compound & case & functional & remark & result \\
\hline
amorphous InGaZnO4 of low density (5.53 g/cm³) & Ga atom (bonded to 4 O; 3.43 Å from the defect) at interstitial H (charge -1; as H on metal; nearest metals Ga at 1.5 Å, Ga at 2.5 Å, Zn at 2.8 Å, Ga at 3.3 Å and Ga at 3.4 Å) & LAK on r2SCAN geometries & such values missed their lab check; a learned potential made the glass; usually not the lowest form at this charge; includes a lasting rearrangement of the glass & C_Q (e²qQ/h) of ⁷¹Ga 15.7 MHz \\
amorphous Ga2O3 & Ga atom (bonded to 4 O; 3.96 Å from the defect) at an O vacancy (charge 0; the missing O was bonded to 3 Ga; nearest metals Ga at 1.3 Å, Ga at 1.7 Å, Ga at 2.4 Å, Ga at 3.3 Å and Ga at 3.7 Å) & r2SCAN & such values missed their lab check; a learned potential made the glass & C_Q (e²qQ/h) of ⁷¹Ga 22.6 MHz; quadrupolar asymmetry parameter ηQ 0.75 \\
amorphous In-Ga-Zn oxide (In:Ga:Zn = 1:2:1) & Ga atom (bonded to 4 O; 3.25 Å from the defect) at an O vacancy (charge 0; the missing O was bonded to 3 Ga; nearest metals Ga at 1.6 Å, Ga at 1.6 Å, Ga at 2.4 Å, Ga at 3.2 Å and Zn at 3.4 Å) & r2SCAN & such values missed their lab check; a learned potential made the glass & C_Q (e²qQ/h) of ⁷¹Ga -19.0 MHz; quadrupolar asymmetry parameter ηQ 0.47 \\
amorphous InGaO_x (In/Ga = 1/1) & Ga atom (bonded to 4 O; 3.12 Å from the defect) at interstitial H (charge +1; as a hydroxyl; nearest metals Ga at 2.4 Å, In at 2.7 Å, In at 2.8 Å, Ga at 3.1 Å and Ga at 3.3 Å) & LAK on r2SCAN geometries & such values missed their lab check; a learned potential made the glass & C_Q (e²qQ/h) of ⁷¹Ga 7.3 MHz \\
amorphous GaZnO_x (Ga/Zn = 2/1) & Ga atom (bonded to 5 O; to 4 O without the defect; 3.80 Å from the defect) at interstitial H (charge -1; as H on metal; nearest metals Ga at 1.7 Å, Ga at 1.8 Å, Ga at 3.2 Å, Ga at 3.3 Å and Ga at 3.6 Å) & HSE06 on r2SCAN geometries & such values missed their lab check; a learned potential made the glass; usually not the lowest form at this charge; includes a lasting rearrangement of the glass & C_Q (e²qQ/h) of ⁷¹Ga 24.0 MHz \\
amorphous oxide with a metal composition of In:Ga:Zn = 3:1:2 & Ga atom (bonded to 4 O; 3.58 Å from the defect) at an O vacancy (charge +2; the missing O was bonded to 1 In and 2 Zn; nearest metals Zn at 2.2 Å, In at 2.6 Å, Zn at 2.9 Å, Zn at 3.2 Å and In at 3.2 Å) & HSE06 on r2SCAN geometries & such values missed their lab check; a learned potential made the glass & C_Q (e²qQ/h) of ⁷¹Ga -13.3 MHz \\
amorphous oxide with a metal composition of In:Ga:Zn = 1:3:2 & Ga atom (with a share of the trapped electrons; neighbours O at 1.90, 1.91 and 1.96 Å; nearest metal Zn at 2.43 Å; 1.75 Å from the defect) at an O vacancy holding one H (charge -1; as H on metal; the missing O was bonded to 2 Ga and 1 Zn; nearest metals Zn at 1.2 Å, Ga at 1.8 Å, Ga at 2.2 Å, Zn at 3.1 Å and Zn at 3.6 Å) & LAK on r2SCAN geometries & such values missed their lab check; a learned potential made the glass; metals trap two of the electrons, and in HSE06 such forms are almost never as stable as charge +1; includes a lasting rearrangement of the glass & C_Q (e²qQ/h) of ⁷¹Ga -30.6 MHz; quadrupolar asymmetry parameter ηQ 0.44 \\
amorphous oxide with a metal composition of In:Ga:Zn = 2:2:1 & Ga atom (bonded to 4 O at 1.84 to 1.92 Å), defect-free, quenched sample 7 & r2SCAN & such values missed their lab check; a learned potential made the glass & C_Q (e²qQ/h) of ⁷¹Ga -16.6 MHz; quadrupolar asymmetry parameter ηQ 0.80 \\
amorphous InGaO_x (In/Ga = 3/1) & Ga atom (bonded to 5 O at 1.84 to 2.16 Å), defect-free, quenched sample 4 & r2SCAN with semicore states & such values missed their lab check; a learned potential made the glass & C_Q (e²qQ/h) of ⁷¹Ga -22.7 MHz \\
amorphous oxide with a metal composition of In:Ga:Zn = 2:1:1 & Ga atom (bonded to 5 O; 4.00 Å from the defect) at an O vacancy (charge 0; the missing O was bonded to 2 In and 2 Zn; nearest metals In at 1.3 Å, In at 1.8 Å, Zn at 2.3 Å, Zn at 2.7 Å and Ga at 3.5 Å) & HSE06 on r2SCAN geometries & such values missed their lab check; a learned potential made the glass; includes a lasting rearrangement of the glass; the sign means little, as η is near 1 & C_Q (e²qQ/h) of ⁷¹Ga -19.7 MHz \\
amorphous oxide with a metal composition of In:Ga:Zn = 1:4:1 & Ga atom (bonded to 4 O; 3.53 Å from the defect) at interstitial H (charge +1; as a hydroxyl; nearest metals In at 2.5 Å, In at 2.7 Å, Ga at 3.0 Å, In at 3.2 Å and In at 3.3 Å) & HSE06 on r2SCAN geometries & such values missed their lab check; a learned potential made the glass & C_Q (e²qQ/h) of ⁷¹Ga 28.1 MHz \\
amorphous oxide with a metal composition of In:Ga:Zn = 4:2:3 & Ga atom (bonded to 4 O; 3.93 Å from the defect) at an O vacancy holding one H (charge -1; as H on metal; the missing O was bonded to 3 In and 1 Zn; nearest metals In at 2.2 Å, In at 2.2 Å, Zn at 2.3 Å, In at 2.3 Å and Ga at 3.2 Å) & HSE06 on r2SCAN geometries & such values missed their lab check; a learned potential made the glass; it may ionize in a larger cell; metals trap two of the electrons, and in HSE06 such forms are almost never as stable as charge +1 & C_Q (e²qQ/h) of ⁷¹Ga 17.0 MHz \\
amorphous GaZnO_x (Ga/Zn = 1/1) & Ga atom (bonded to 5 O; 2.95 Å from the defect) at an O vacancy holding one H (charge -1; as H on metal; the missing O was bonded to 2 Ga and 2 Zn; nearest metals Ga at 1.3 Å, Zn at 1.8 Å, Zn at 2.1 Å, Zn at 3.2 Å and Zn at 3.4 Å) & LAK on r2SCAN geometries & such values missed their lab check; a learned potential made the glass; metals trap two of the electrons, and in HSE06 such forms are almost never as stable as charge +1 & C_Q (e²qQ/h) of ⁷¹Ga 21.1 MHz \\
amorphous InGaO_x (In/Ga = 2/1) & Ga atom (bonded to 5 O; 3.44 Å from the defect) at interstitial H (charge +1; as a hydroxyl; nearest metals Ga at 2.5 Å, Ga at 2.6 Å, In at 2.7 Å, In at 2.8 Å and In at 2.9 Å) & LAK on r2SCAN geometries & such values missed their lab check; a learned potential made the glass & C_Q (e²qQ/h) of ⁷¹Ga -19.5 MHz \\
amorphous GaZnO_x (Ga/Zn = 1/2) & Ga atom (bonded to 4 O at 1.81 to 1.94 Å), defect-free, quenched sample 1 & HSE06 on r2SCAN geometries & such values missed their lab check; a learned potential made the glass & C_Q (e²qQ/h) of ⁷¹Ga -20.1 MHz \\